First-principles data

1. hexagonal K3NbF8 (P63mc): r²SCAN shifted to the HSE06 gap ordinary-ray index of refraction at a wavelength of 589 nm 1.51, refractive index at 589 nm for light polarized along c 1.52
2. tetragonal K3IO5 (P4/nmm): r²SCAN shifted to the HSE06 gap ordinary-ray index of refraction at a wavelength of 589 nm 1.72, refractive index at 589 nm for light polarized along c 1.62
3. trigonal Mg2CdP2 (P3m1): r²SCAN shifted to the HSE06 gap ordinary-ray index of refraction at a wavelength of 589 nm 3.54, refractive index at 589 nm for light polarized along c 3.71
4. monoclinic Tl3LaY2Se6 (C2/m): r²SCAN+rVV10 shifted to the HSE06 gap refractive index for 589 nm light polarised parallel to the a-axis 2.93, refractive index along the b axis at 589 nm 2.93, RI (λ = 589 nm, ⊥ ab plane) 3.03
5. monoclinic La2MnFeO6 (C2/m): r²SCAN+U shifted to the HSE06 gap refractive index at 589 nm at 59° to the c axis 2.35, refractive index along the b axis at 589 nm 2.37, refractive index for 589 nm light polarised at an angle of 26° to the a-axis 2.46
6. monoclinic Cs2PbCd2Te4 (C2/m): r²SCAN+rVV10 shifted to the HSE06 gap refractive index at 589 nm at 6° to the c axis 2.89, refractive index along the b axis at 589 nm 3.06, refractive index (589 nm, nearly ⊥ bc plane) 3.07
7. trigonal Sr6N3Cl2F (P-3m1): r²SCAN shifted to the HSE06 gap ordinary-ray index of refraction at a wavelength of 589 nm 2.16, refractive index at 589 nm for light polarized along c 2.17
8. orthorhombic RbLiNpO3 (Cmcm): r²SCAN shifted to the HSE06 gap refractive index for 589 nm light polarised parallel to the a-axis 2.25, refractive index along the b axis at 589 nm 1.78, refractive index at 589 nm for light polarized along c 1.95